HSE06 on r²SCAN geometries gives an O atom (bonded to 2 In and 2 Ga at 1.90 to 2.30 Å) in a-InGaZnO4 cooled at a rate of 270 × 10¹² K/s (sample 7, generated by quenching, no defect introduced) (remark: such values missed their lab check; a learned potential made the glass) a ¹⁷O C_Q of 1.40 MHz.